{"compound": "baddeleyite-type hafnium oxide", "system": "pair made of a tin atom occupying a hafnium lattice site and a sulfur atom occupying an oxygen lattice site, charge -1, spin 1/2, on the O site with 3 Hf at a mean 2.08 Å, about C1 symmetry, nucleus: O with 3 Hf at 2.11 to 2.19 Å, 2.46 Å from the atom with the most spin", "method": "DFT-HSE06", "remark": "this charge is never the stable one", "¹⁷O HFC principal value Aii (lowest in magnitude) [MHz]": -29.6, "¹⁷O principal hyperfine coupling constant (middle by magnitude) [MHz]": -29.8, "¹⁷O principal hyperfine coupling constant (largest in magnitude) [MHz]": -43.1, "core contribution to the ¹⁷O Fermi contact term [MHz]": 2.94}
{"compound": "monoclinic zirconia", "space_group": "P21/c", "system": "pair made of a tantalum atom occupying a zirconium lattice site and an aluminum atom occupying a zirconium lattice site, charge -1, spin 1/2, about C1 symmetry, nucleus: O with 1 Al at 2.08 Å, 2 Zr at 2.15 to 2.46 Å and 1 Ta at 2.23 Å, 2.23 Å from the atom with the most spin", "method": "DFT-HSE06", "¹⁷O HFC principal value Aii (lowest in magnitude) [MHz]": 2.92, "¹⁷O principal hyperfine coupling constant (middle by magnitude) [MHz]": 4.89, "¹⁷O principal hyperfine coupling constant (largest in magnitude) [MHz]": -7.24, "core contribution to the ¹⁷O Fermi contact term [MHz]": 1.46}